Crystal & Case & Theory & Remark & Result \\
\hline
reduced-density amorphous InGaZnO$_{4}$ (ρ = 5.53 g cm⁻³) & O atom (bonded to 2 In, 1 Ga and 1 Zn; 3.09 Å from the defect) at an O vacancy holding one H (charge -1; as H on metal; the missing O was bonded to 2 In and 1 Zn; nearest metals Zn at 1.7 Å, In at 1.7 Å, In at 2.3 Å, Zn at 3.2 Å and In at 3.3 Å) & r²SCAN & not checked against measurements; a learned potential made the glass; metals trap two of the electrons, and in HSE06 such forms are almost never as stable as charge +1; without the cell's charged background, about 0.2 eV higher per unit of positive charge; with the core hole its sign may differ & O 1s XPS binding energy shift (initial-state approximation) referenced to the mean of all O sites in the defect-free film 0.32 eV; initial-state contribution to the O 1s binding energy shift, referenced to the same atom with no defect present -0.36 eV \\
α-cristobalite SiO$_{2}$ cut along the (101) plane and hydroxylated to 4.9 Q³ Si–OH groups per nm² & etch step (*O)2Si(OH)2 + HCOOH(g) → (*O)Si(OCHO)(OH)2 + *OH (HCOOH breaking the Si-O back bond; once the site has reacted with 1 H2O), 1.63 nm² surface cell & r2SCAN+rVV10 & so low a frequency is only rough & ν$_{imag}$(TS) (lower bound) 94 cm-1 \\